[LAK on r²SCAN geometries] amorphous InGaZnO4 (cooled at 3 K/ps), O atom (bonded to 1 In, 1 Ga and 2 Zn at 1.86 to 2.22 Å), defect-free, quenched sample 5 (remark: such values missed their lab check; a learned potential made the glass): ¹⁷O quadrupole coupling C_Q (eQV_zz/h) = 1.80 MHz